wurtzite beryllium monoxide, under uniaxial strain of +3% in the [11-20] direction, other dimensions fixed by Tersoff (force field) -> E(ε) − E(0) 9.375 meV atom⁻¹, axial stress under uniaxial loading (tensile positive) 13.29 GPa